First-principles data

Formula; Symmetry; Functional; Highest ⁴⁵Sc NQR frequency [MHz]
GaPtSc; No. 62; r2SCAN+rVV10; 0.89
IrScGe; No. 62; r2SCAN+rVV10; 2.32